Within GGA-PBE, a two-dimensional crystal of Ti2N2ClBr (lattice fixed to that of Zr2N2ClBr) (remark: doubtful) is found to have an IP of 7.02 eV.

Within rev-vdW-DF2, a two-dimensional crystal of GaTe (+1.5% equibiaxial in-plane strain) is found to have an IP of 5.34 eV.

Within r²SCAN, a two-dimensional crystal of WTe2 (+1% equibiaxial in-plane strain) is found to have an IP of 4.92 eV.

Within GGA-PBE, a two-dimensional crystal of InAlO3 (remark: doubtful) is found to have an IP of 7.87 eV.

A two-dimensional crystal of SnGeSe2 (+1.2% equibiaxial in-plane strain) was studied in HSEsol, where its IP equals 5.29 eV.

Within GGA-PBEsol, a sheet of HfSe2 (+4% biaxial strain in its plane) is found to have an IP of 5.83 eV.

A two-dimensional crystal of InGaTe2 was studied in rSCAN (remark: doubtful), where its IP equals 5.53 eV.

A two-dimensional crystal of InTe (lattice fixed to that of InSe) was studied in HSE06@PBE, where its IP equals 5.34 eV.